First-principles data

According to hybrid DFT (HSE06), an orthorhombic CsI2Br(001) slab (space group #62) (film 14.5 angstroms in thickness) has an IP of 6.72 eV. According to DFT-PBEsol, a N_C center (site 1 of 2) in monoclinic Zr5C4O (space group #12) (1/12 substitution) has a N(E) within ~0.4 eV of EF of 0.298 states/eV per atom. According to DFT-PBEsol, a (10-10) slab of PdCo (approximately 9 Å thick, {211} in cubic notation) has a N(E) within ~0.2 eV of EF of 1.282 states/eV per atom, a spin polarisation near the Fermi level of -50.47 % and a largest single-site spin moment (m_max) of 1.960 μ_B. At the DFT-PBEsol level, Pd10CdNi (space group C2/m) shows an energy relative to the composition-weighted average of Pd5Ni and Pd5Cd in their C2/m forms of 7.936 meV atom⁻¹, a Poisson's ratio (Voigt–Reuss–Hill average) of 0.360, a longitudinal wave velocity of the polycrystalline aggregate of 4.786 km/s, a speed of sound (shear waves, polycrystal) of 2.236 km/s and an elastic-constant Debye temperature TD of 306.9 K. According to DFT (r2SCAN), tetragonal Ag3CuCa4Te4F4 (space group #121) has an E_f of -2.07 eV per atom. At the DFT-PBEsol level, tetragonal GaFe6Ge (space group #123) shows a net magnetic moment μ of 1.39 μB/atom. According to DFT (r2SCAN), monoclinic Ru2Cr (space group #12) has a N(E) within ~0.2 eV of EF of 0.978 states/eV per atom. At the DFT-PBEsol level, a tetragonal Co2Mo2W(110) slab (space group #107) (film 4.4 angstroms in thickness) shows a surface energy σ of 2.71 J/m^2. According to DFT-PBEsol, an alpha-VNaO3(110) slab (film 13.8 angstroms in thickness) has an EA of 4.11 eV. At the HSE12s level, a tetragonal Ir2TaZr(110) slab (space group #123) (film 8.4 angstroms in thickness) shows a vacuum work function of 4.15 eV. According to hybrid DFT (HSE06), Y substituting for Ti (15-fold site) in Ti5Sn3 (space group P63/mcm) (1 in 20) has an energy of substitution of -0.43 eV. According to HSEsol, BaSr4Ca (space group P4/mmm) has a N(E) within ~0.2 eV of EF of 1.032 states/eV per atom. According to r2SCAN+D3(BJ)-ATM, a 2D slab of monoclinic GeAsSe (space group #12) (layer count 5) has a cleavage energy Ecl of 0.33 J/m^2. At the hybrid DFT (HSE06) level, Y substituting for Lu in LuPt2Si2 (space group P4/nmm) (1 in 8) shows a N(E) within ~0.4 eV of EF of 0.358 states/eV per atom. At the r2SCAN+SOC level, a V_Sr[0] center in rhombohedral Ta3SrO6 (space group #160) (50-atom cell, μi = μi(pure element)) shows a formation energy E_f of -3.04 eV. According to DFT (r2SCAN), monoclinic TlLa5Se2S2 (space group #8) has a mean nearest-neighbour (NN) distance of selenium for a coordination number of 6 of 3.074 Å and a mean nearest-neighbour (NN) distance of sulfur for a coordination number of 6 of 3.024 Å. According to AM05, a neutral Ge-on-V antisite (site 3 of 4) in V6WGe (space group Amm2) (32-atom cell, from the pure elements) (remark: doubtful: it includes the strain energy of another functional's geometry) has a formation energy E_f of 0.20 eV. At the r2SCAN+SOC level, trigonal Bi4InTe7 (space group #164) shows a N(E) within ~0.4 eV of EF of 0.262 states/eV per atom. According to HISS, orthorhombic VRb2Cl3F (space group #71) (remark: not the ground state) has a theoretical Eg of 4.66 eV. At the SevenNet-0 (machine-learned potential) level, tetragonal TaCu2LiS4 (space group #111) shows an incompressibility of 23 GPa. According to hybrid DFT (HSE06), a Rb_Ba center in tetragonal Au2CaBa (space group #123) (1/8 substitution) has a N(E) within ~0.4 eV of EF of 0.561 states/eV per atom. At the r2SCAN+D3(BJ)-ATM level, a Mg_Ag[0] center (next to 6 Ag, 2 Al and 6 Mg) in monoclinic AlAg6Mg5 (space group #12) (24-atom cell, μi = μi(pure element)) shows a formation energy E_f of 0.45 eV. At the PET-MAD-S 1.6 (machine-learned potential) level, the (010) surface of Mg2TaN3 (space group C2/m) (13.9 Å film) shows a surface energy σ of 3.33 J/m^2. At the PET-OMat-S (machine-learned potential) level, a Zn_Ag center in trigonal Ag2CaSe2 (space group #164) (1/12 substitution) shows an energy of substitution of 0.04 eV. At the mBEEF level, a V_Sb[0] center in rhombohedral B4P2AsSb (space group #160) (72-atom cell, μi = μi(pure element)) (remark: doubtful: it includes the strain energy of another functional's geometry) shows a formation energy E_f of 3.18 eV. At the PET-OMat-S (machine-learned potential) level, tetragonal Ga4PAs2Sb (space group #82) shows an elastic stiffness constant C44 of 47.48 GPa, a Poisson's ratio (Voigt–Reuss–Hill average) of 0.229, an estimated Vickers hardness (empirical correlation) of 5.774 GPa, a longitudinal wave velocity of the polycrystalline aggregate of 4.698 km/s, a speed of sound (shear waves, polycrystal) of 2.785 km/s and an elastic-constant Debye temperature TD of 316.3 K. According to hybrid DFT (HSE06), a neutral Br interstitial in TlGeSbBr6 (space group P312) (27-atom cell) has a theoretical largest gap near EF of 2.866 eV and a theoretical occupied-unoccupied gap of 0.000 eV. According to DFT-PBEsol, a neutral N vacancy (next to 6 Hf) in Hf4NbC2N3 (space group C2/m) (30-atom cell, from the pure elements) (remark: doubtful: two programs disagree under PBEsol) has a formation energy E_f of 3.43 eV. At the hybrid DFT (HSE06) level, tetragonal InMn (space group #123) (remark: doubtful) shows an elastic stiffness constant C44 of 19.97 GPa, a Poisson's ratio (Voigt–Reuss–Hill average) of 0.294, a longitudinal wave velocity of the polycrystalline aggregate of 3.724 km/s, a speed of sound (shear waves, polycrystal) of 2.013 km/s and an elastic-constant Debye temperature TD of 245.1 K. According to hybrid DFT (HSE06), an Au_Hg center in tetragonal HgCuAgSiSe4 (space group #82) (1/4 substitution) (remark: doubtful: it includes the strain energy of another functional's geometry) has an energy of substitution of 1.18 eV. At the hybrid DFT (HSE06) level, H substituting for N in Ca4Pd2N (space group I4/mmm) (1 in 5) shows a N(E) within ~0.4 eV of EF of 0.385 states/eV per atom. According to DFT (r2SCAN), orthorhombic Sn2Pt3 (space group #62) has an E_f of -0.44 eV per atom.